DFT results

crystal	symmetry	method	magnetic moment [μB/atom]
ZrTaFeAl3	R3m	PBEsol+SOC	0.33